OFR2 gives a two-dimensional (2D) nanosheet of trigonal CoRe<sub>2</sub>O<sub>8</sub> (space group P-3m1) (2L) a WF of 6.6 eV.
r²SCAN+SOC gives monoclinic TiTa<sub>2</sub>W<sub>2</sub>Mo<sub>4</sub> (100) (space group C2/m) (t<sub>film</sub> = 12.8 Å) a WF of 4.3 eV.
r²SCAN+SOC predicts that orthorhombic LaYPt<sub>2</sub> (110) (space group Amm2) (t<sub>film</sub> = 10.2 Å) has a WF of 3.1 eV.
DFT-PBEsol gives rhombohedral TiW<sub>3</sub> (0001) (space group R-3m) (t<sub>film</sub> = 5.5 Å) a WF of 4.0 eV.
DFT-PBEsol gives the (110) surface of UNi2In (space group Fm-3m) (6.8 Å film) a WF of 3.2 eV.
DFT-r2SCAN predicts that the (010) surface of MnRh6Al5 (space group Cmmm) (18.9 Å film) has a WF of 4.9 eV.
DFT-HSE06 gives tetragonal Hf<sub>3</sub>Ru<sub>2</sub>Ir (110) (space group P4/mmm) (t<sub>film</sub> = 9.2 Å) (remark: doubtful) a WF of 4.4 eV.
r²SCAN+SOC gives cubic CaYPt<sub>2</sub> (110) (space group Fm-3m) (t<sub>film</sub> = 12.1 Å) a WF of 3.1 eV.